First-principles data

- Sb4S3 [R-3m]: r2SCAN+rVV10 net spin moment 0.00 μB per atom
- α-MnSO4: r2SCAN+U max. atomic moment 4.25 Bohr magnetons, net magnetization 0.00 T, magnetic energy difference ΔE = E_other − E_FM (lowest-energy other order) -5 meV per magnetic atom [experiment: ordered moment = 4.8 μB (orthorhombic, for Mn, 4.2 K)]
- Sn4YCsS10 [P-1]: r2SCAN+rVV10 cell volume per atom 27.3 A^3/atom
- SnAuSrF7 [Ima2]: r2SCAN+rVV10 net spin moment 0.00 μB per atom